Simulation summary

r²SCAN+D3(BJ) run on trigonal CGeSiSn (P3m1, no. 156), neutral native silicon interstitial, 32-atom cell, chemical potentials of the pure elements (remark: doubtful: it includes the strain energy of another functional's geometry) finished: defect formation enthalpy ΔHf = 4.50 eV
LDA run on orthorhombic GeHfO₈Sn₂ (Cmm2, no. 35), neutral vacancy on the tin sublattice (site 2 of 2), 24-atom cell, chemical potentials of the pure elements finished: defect formation enthalpy ΔHf = 12.33 eV
RPBE run on MoS₂, neutral vacancy on the molybdenum sublattice in a sheet, in the molybdenum-rich limit, using a cell of 36 atoms (remark: doubtful: it includes the strain energy of another functional's geometry) finished: defect formation enthalpy ΔHf = 6.99 eV
r²SCAN+rVV10 run on trigonal HfSeTe (P3m1, no. 156), neutral vacancy on the hafnium sublattice, 27-atom cell, chemical potentials of the pure elements (remark: doubtful: it includes the strain energy of another functional's geometry) finished: defect formation enthalpy ΔHf = 5.29 eV